Simulation summary

At the r²SCAN level, Cu replacing Al at the coincidence interface of IrAl(110) with O-terminated α-quartz SiO2(0001) (Al-site substitutional solute 1.0 Å off the interface plane, 1 solute per 1.27 nm², 10:6 surface-cell ratio, 0° in-plane rotation, SiO2 under 1.4% and -0.6% strain) (remark: not checked against measurements; an idealized interface, with no sites tried inside the SiO2; the partner has distorted; the host has moments that may be an artifact) shows an E_seg relative to a substitutional site in bulk IrAl (negative if bound) of 1.65 eV.
At the r²SCAN level, the Σ3 (111)[1-10] symmetric tilt CSL boundary in CsCl-type IrAl with Ir substituted by Ag (Ir-site substitution at the site of greatest compression, GB area per solute 0.62 nm²) (remark: not checked against measurements) shows an E_seg relative to a substitutional site in bulk IrAl (negative if bound) of -0.25 eV.